Computed values

| Crystal | Space group | Case | Functional | Remark | Result |
|---|---|---|---|---|---|
| Mg2NCl | R-3m | - | GLLB-SC | - | calculated band gap 4.92 eV |
| Au7Pt | I4/mmm | - | HSE | without LO-TO splitting | ω_max(Γ) 150 cm⁻¹ |
| CdAs2 | I4122 | - | WC | - | volume 25.0 Å^3/atom |
| LiIn3As2S2 | P-4m2 | - | BEEF-vdW | - | formation energy per atom -0.60 eV/atom |
| ScFeC2 | Amm2 | - | HSE | - | calculated band gap 0.00 eV |
| Gd4SnPTe2 | P2/m | - | SevenNet-0 (machine-learned potential) | - | Hill-averaged shear modulus G_H 27.13 GPa; E_Hill 71.12 GPa; polycrystalline Poisson's ratio ν (Hill average) 0.311; longitudinal wave velocity of the polycrystalline aggregate 3.660 km/s; polycrystalline transverse sound velocity 1.917 km/s; elastic Debye temperature θ_D 207.6 K |
| Ag2GeS3 | Cc | +3% biaxial strain in the (001) plane, other dimensions held | r²SCAN | - | conduction-band effective mass 0.16 m_e |
| FeMnSe3 | P21/m | - | GGA-PBEsol | - | avg. 1NN shell distance (Se site) 2.437 angstrom |
| SrCu4Sb4 | I4/m | on the lattice of SrAu4Sb4 | r²SCAN | - | average DOS within approximately ±0.2 eV of the Fermi level 0.355 states/eV per atom |
| Ba2Ca2As2O | I4/mmm | - | GGA-PBEsol | - | harmonic mean of the directional hole effective masses 0.199 m_e |
| U2RuC2 | I4/mmm | - | PBEsol+SOC | - | magnetic moment 0.03 μ_B/atom |
| cubic BaTiO3 | Pm-3m | -2.4% biaxial strain in the (001) plane | GGA-PBEsol | - | strain energy 17.48 meV/atom; average of the two in-plane principal stresses (tension taken as positive) -9.590 GPa |